Ta2NiSe7 (space group C2/m), conduction-band electrons / HSE06 + SOC / Seebeck coefficient at 900 K (doping 1e+18 per cm³) -2 μV/K / Seebeck coefficient at 900 K (doping 1e+19 per cm³) -3 μV/K / Seebeck coefficient at 900 K (doping 1e+20 per cm³) -11 μV/K / Seebeck coefficient at 900 K (doping 1e+21 per cm³) -41 μV/K
K4OBr2 (space group I4/mmm), free holes / HSE06 + SOC / Seebeck coefficient at 900 K (doping 1e+18 per cm³) 801 μV/K / Seebeck coefficient at 900 K (doping 1e+19 per cm³) 602 μV/K / Seebeck coefficient at 900 K (doping 1e+20 per cm³) 404 μV/K / Seebeck coefficient at 900 K (doping 1e+21 per cm³) 203 μV/K
Sr2Nb2O7 (strontium pyroniobate) (space group Cmcm), conduction-band electrons / HSE06 + SOC / Seebeck coefficient at 900 K (doping 1e+18 per cm³) -638 μV/K / Seebeck coefficient at 900 K (doping 1e+19 per cm³) -441 μV/K / Seebeck coefficient at 900 K (doping 1e+20 per cm³) -251 μV/K / Seebeck coefficient at 900 K (doping 1e+21 per cm³) -115 μV/K
Cs(NH3)NH2 (space group Pnma), conduction-band electrons / HSE06 + SOC / Seebeck coefficient at 900 K (doping 1e+18 per cm³) -525 μV/K / Seebeck coefficient at 900 K (doping 1e+19 per cm³) -329 μV/K / Seebeck coefficient at 900 K (doping 1e+20 per cm³) -149 μV/K
Cs2Mg(H2P2O7)2·2H2O (space group P-1), electrons / HSE06 + SOC / Seebeck coefficient at 900 K (doping 1e+18 per cm³) -546 μV/K / Seebeck coefficient at 900 K (doping 1e+19 per cm³) -350 μV/K / Seebeck coefficient at 900 K (doping 1e+20 per cm³) -166 μV/K
ordered Mg0.75Zn0.25O (space group Cmmm), conduction-band electrons / r2SCAN + SOC / Seebeck coefficient at 900 K (doping 1e+18 per cm³) -496 μV/K / Seebeck coefficient at 900 K (doping 1e+19 per cm³) -300 μV/K / Seebeck coefficient at 900 K (doping 1e+20 per cm³) -127 μV/K
beta-PrZnPO (space group R-3m), electrons / r2SCAN + SOC / Seebeck coefficient at 900 K (doping 1e+18 per cm³) -729 μV/K / Seebeck coefficient at 900 K (doping 1e+19 per cm³) -531 μV/K / Seebeck coefficient at 900 K (doping 1e+20 per cm³) -334 μV/K / Seebeck coefficient at 900 K (doping 1e+21 per cm³) -141 μV/K
Bi3O4F (space group P2/c), electrons / r2SCAN + SOC / Seebeck coefficient at 900 K (doping 1e+18 per cm³) -636 μV/K / Seebeck coefficient at 900 K (doping 1e+19 per cm³) -440 μV/K / Seebeck coefficient at 900 K (doping 1e+20 per cm³) -255 μV/K / Seebeck coefficient at 900 K (doping 1e+21 per cm³) -118 μV/K
Ba3(PO4)2 (space group R-3m), holes / HSE06 + SOC / Seebeck coefficient at 900 K (doping 1e+18 per cm³) 832 μV/K / Seebeck coefficient at 900 K (doping 1e+19 per cm³) 634 μV/K / Seebeck coefficient at 900 K (doping 1e+20 per cm³) 436 μV/K / Seebeck coefficient at 900 K (doping 1e+21 per cm³) 240 μV/K
Bi2ZnPdO6 (space group R3), free holes / r2SCAN + SOC (remark: The undoped crystal's own electrons and holes change the coefficient by 10 μV/K or more up to 10¹⁸ per cm³ at 600 K and up to 10¹⁹ at 900 K, and the second set's often at heavier doping and lower temperature too. Those values, of which some even have their sign reversed, hang on the gap, and on giving electrons and holes the same relaxation time. r2SCAN usually makes a gap too narrow. HSE06 gives these bands a gap of 1.74 eV) / Seebeck coefficient at 900 K (doping 1e+18 per cm³) -322 μV/K / Seebeck coefficient at 900 K (doping 1e+19 per cm³) 364 μV/K / Seebeck coefficient at 900 K (doping 1e+20 per cm³) 444 μV/K / Seebeck coefficient at 900 K (doping 1e+21 per cm³) 251 μV/K
PaOBr3 (protactinium oxytribromide) (space group C2/m), conduction-band electrons / r2SCAN + SOC (remark: The electrons are so heavy that they may hop rather than move in bands, which the calculation assumes) / Seebeck coefficient at 900 K (doping 1e+18 per cm³) -849 μV/K / Seebeck coefficient at 900 K (doping 1e+19 per cm³) -654 μV/K / Seebeck coefficient at 900 K (doping 1e+20 per cm³) -456 μV/K / Seebeck coefficient at 900 K (doping 1e+21 per cm³) -254 μV/K
BaIr2B2 (space group I4/mmm), conduction-band electrons / HSE06 + SOC / Seebeck coefficient at 900 K (doping 1e+18 per cm³) 8 μV/K / Seebeck coefficient at 900 K (doping 1e+19 per cm³) 8 μV/K / Seebeck coefficient at 900 K (doping 1e+20 per cm³) 8 μV/K / Seebeck coefficient at 900 K (doping 1e+21 per cm³) 4 μV/K
c-zirconium(IV) nitride, conduction-band electrons / HSE06 + SOC / Seebeck coefficient at 900 K (doping 1e+18 per cm³) -580 μV/K / Seebeck coefficient at 900 K (doping 1e+19 per cm³) -383 μV/K / Seebeck coefficient at 900 K (doping 1e+20 per cm³) -196 μV/K / Seebeck coefficient at 900 K (doping 1e+21 per cm³) -65 μV/K
Sr2Ca3P4 (space group P21/c), holes / HSE06 + SOC / Seebeck coefficient at 900 K (doping 1e+18 per cm³) 732 μV/K / Seebeck coefficient at 900 K (doping 1e+19 per cm³) 540 μV/K / Seebeck coefficient at 900 K (doping 1e+20 per cm³) 343 μV/K / Seebeck coefficient at 900 K (doping 1e+21 per cm³) 152 μV/K
W3MoTe6Se2 (space group P3m1), holes / HSE06 + SOC / Seebeck coefficient at 900 K (doping 1e+18 per cm³) -59 μV/K / Seebeck coefficient at 900 K (doping 1e+19 per cm³) 55 μV/K / Seebeck coefficient at 900 K (doping 1e+20 per cm³) 162 μV/K / Seebeck coefficient at 900 K (doping 1e+21 per cm³) 80 μV/K
BaCdPF (space group P4/nmm), free holes / r2SCAN + SOC / Seebeck coefficient at 900 K (doping 1e+18 per cm³) 704 μV/K / Seebeck coefficient at 900 K (doping 1e+19 per cm³) 506 μV/K / Seebeck coefficient at 900 K (doping 1e+20 per cm³) 308 μV/K / Seebeck coefficient at 900 K (doping 1e+21 per cm³) 114 μV/K
La3BiTe3 (space group R-3), free holes / r2SCAN + SOC (remark: The undoped crystal's own electrons and holes change the coefficient by 10 μV/K or more up to 10¹⁹ per cm³ at 600 K and up to 10²⁰ at 900 K, and the second set's often at heavier doping and lower temperature too. Those values, of which some even have their sign reversed, hang on the gap, and on giving electrons and holes the same relaxation time. r2SCAN usually makes a gap too narrow. HSE06 gives these bands a gap of 0.49 eV) / Seebeck coefficient at 900 K (doping 1e+18 per cm³) -73 μV/K / Seebeck coefficient at 900 K (doping 1e+19 per cm³) 8 μV/K / Seebeck coefficient at 900 K (doping 1e+20 per cm³) 226 μV/K / Seebeck coefficient at 900 K (doping 1e+21 per cm³) 86 μV/K
ordered Ba0.5Sr1.5Si (space group Pmc21), free holes / HSE06 + SOC / Seebeck coefficient at 900 K (doping 1e+18 per cm³) -109 μV/K / Seebeck coefficient at 900 K (doping 1e+19 per cm³) 341 μV/K / Seebeck coefficient at 900 K (doping 1e+20 per cm³) 248 μV/K / Seebeck coefficient at 900 K (doping 1e+21 per cm³) 114 μV/K
orthorhombic copper germanium selenide, conduction-band electrons / r2SCAN + SOC (remark: The undoped crystal's own electrons and holes change the coefficient by 10 μV/K or more up to 10²⁰ per cm³ at 300 K, up to 10²⁰ at 600 K and up to 10²¹ at 900 K, and the second set's often at heavier doping and lower temperature too. Those values, of which some even have their sign reversed, hang on the overlap, and on giving electrons and holes the same relaxation time. r2SCAN can close a real gap) / Seebeck coefficient at 900 K (doping 1e+18 per cm³) -12 μV/K / Seebeck coefficient at 900 K (doping 1e+19 per cm³) -13 μV/K / Seebeck coefficient at 900 K (doping 1e+20 per cm³) -21 μV/K / Seebeck coefficient at 900 K (doping 1e+21 per cm³) -53 μV/K
Cd2GeAs4 (space group Pnma), free holes / r2SCAN + SOC (remark: The undoped crystal's own electrons and holes change the coefficient by 10 μV/K or more up to 10¹⁸ per cm³ at 600 K and up to 10¹⁹ at 900 K, and the second set's often at heavier doping and lower temperature too. Those values, of which some even have their sign reversed, hang on the gap, and on giving electrons and holes the same relaxation time. r2SCAN usually makes a gap too narrow. HSE06 gives these bands a gap of 0.66 eV) / Seebeck coefficient at 900 K (doping 1e+18 per cm³) -114 μV/K / Seebeck coefficient at 900 K (doping 1e+19 per cm³) 185 μV/K / Seebeck coefficient at 900 K (doping 1e+20 per cm³) 217 μV/K / Seebeck coefficient at 900 K (doping 1e+21 per cm³) 94 μV/K
tetragonal Ruddlesden-Popper Sr3Hf2O7, free holes / HSE06 + SOC / Seebeck coefficient at 900 K (doping 1e+18 per cm³) 811 μV/K / Seebeck coefficient at 900 K (doping 1e+19 per cm³) 613 μV/K / Seebeck coefficient at 900 K (doping 1e+20 per cm³) 416 μV/K / Seebeck coefficient at 900 K (doping 1e+21 per cm³) 229 μV/K
CaS3O10 (space group P21/c), holes / HSE06 + SOC (remark: The holes are so heavy that they may hop rather than move in bands, which the calculation assumes) / Seebeck coefficient at 900 K (doping 1e+18 per cm³) 785 μV/K / Seebeck coefficient at 900 K (doping 1e+19 per cm³) 587 μV/K / Seebeck coefficient at 900 K (doping 1e+20 per cm³) 388 μV/K / Seebeck coefficient at 900 K (doping 1e+21 per cm³) 188 μV/K
chalcopyrite cadmium silicon arsenide (space group I-42d), conduction-band electrons / r2SCAN + SOC / Seebeck coefficient at 900 K (doping 1e+18 per cm³) -373 μV/K / Seebeck coefficient at 900 K (doping 1e+19 per cm³) -216 μV/K / Seebeck coefficient at 900 K (doping 1e+20 per cm³) -180 μV/K
Na2PdF4 (space group P21/c), conduction-band electrons / HSE06 + SOC (remark: The electrons are so heavy that they may hop rather than move in bands, which the calculation assumes) / Seebeck coefficient at 900 K (doping 1e+18 per cm³) -866 μV/K / Seebeck coefficient at 900 K (doping 1e+19 per cm³) -667 μV/K / Seebeck coefficient at 900 K (doping 1e+20 per cm³) -468 μV/K / Seebeck coefficient at 900 K (doping 1e+21 per cm³) -267 μV/K
weberite calcium pyroantimonate, free holes / HSE06 + SOC / Seebeck coefficient at 900 K (doping 1e+18 per cm³) 798 μV/K / Seebeck coefficient at 900 K (doping 1e+19 per cm³) 600 μV/K / Seebeck coefficient at 900 K (doping 1e+20 per cm³) 402 μV/K / Seebeck coefficient at 900 K (doping 1e+21 per cm³) 206 μV/K
Na2C6O4Br2·4H2O (space group P-1), free holes / HSE06 + SOC / Seebeck coefficient at 900 K (doping 1e+18 per cm³) 738 μV/K / Seebeck coefficient at 900 K (doping 1e+19 per cm³) 540 μV/K / Seebeck coefficient at 900 K (doping 1e+20 per cm³) 340 μV/K / Seebeck coefficient at 900 K (doping 1e+21 per cm³) 134 μV/K
CuPt-ordered In2AsP (space group R3m), holes / HSE06 + SOC / Seebeck coefficient at 900 K (doping 1e+18 per cm³) 537 μV/K / Seebeck coefficient at 900 K (doping 1e+19 per cm³) 427 μV/K / Seebeck coefficient at 900 K (doping 1e+20 per cm³) 246 μV/K / Seebeck coefficient at 900 K (doping 1e+21 per cm³) 105 μV/K
hexagonal promethium(III) oxide, free holes / HSE / Seebeck coefficient at 900 K (doping 1e+18 per cm³) 864 μV/K / Seebeck coefficient at 900 K (doping 1e+19 per cm³) 666 μV/K / Seebeck coefficient at 900 K (doping 1e+20 per cm³) 469 μV/K / Seebeck coefficient at 900 K (doping 1e+21 per cm³) 281 μV/K
TeO3 (tellurium trioxide) (space group C2/m), conduction-band electrons / HSE06 + SOC / Seebeck coefficient at 900 K (doping 1e+18 per cm³) -540 μV/K / Seebeck coefficient at 900 K (doping 1e+19 per cm³) -343 μV/K / Seebeck coefficient at 900 K (doping 1e+20 per cm³) -161 μV/K
tetragonal LaBiOS2, free holes / r2SCAN + SOC (remark: The undoped crystal's own electrons and holes change the coefficient by 10 μV/K or more up to 10¹⁸ per cm³ at 600 K and up to 10¹⁹ at 900 K, and the second set's often at heavier doping and lower temperature too. Those values, of which some even have their sign reversed, hang on the gap, and on giving electrons and holes the same relaxation time. r2SCAN usually makes a gap too narrow. HSE06 gives these bands a gap of 0.68 eV) / Seebeck coefficient at 900 K (doping 1e+18 per cm³) -101 μV/K / Seebeck coefficient at 900 K (doping 1e+19 per cm³) 129 μV/K / Seebeck coefficient at 900 K (doping 1e+20 per cm³) 225 μV/K / Seebeck coefficient at 900 K (doping 1e+21 per cm³) 100 μV/K
SnNb3S6 (space group P6322), free holes / r2SCAN + SOC (remark: The undoped crystal's own electrons and holes change the coefficient by 10 μV/K or more up to 10²¹ per cm³ at 300 K, up to 10²¹ at 600 K and up to 10²¹ at 900 K, and the second set's often at heavier doping and lower temperature too. Those values hang on the overlap, and on giving electrons and holes the same relaxation time. r2SCAN can close a real gap. HSE06 gives these bands no gap) / Seebeck coefficient at 900 K (doping 1e+18 per cm³) 39 μV/K / Seebeck coefficient at 900 K (doping 1e+19 per cm³) 39 μV/K / Seebeck coefficient at 900 K (doping 1e+20 per cm³) 38 μV/K / Seebeck coefficient at 900 K (doping 1e+21 per cm³) 31 μV/K
YInO3 (space group R-3c), electrons / HSE06 + SOC / Seebeck coefficient at 900 K (doping 1e+18 per cm³) -525 μV/K / Seebeck coefficient at 900 K (doping 1e+19 per cm³) -329 μV/K / Seebeck coefficient at 900 K (doping 1e+20 per cm³) -149 μV/K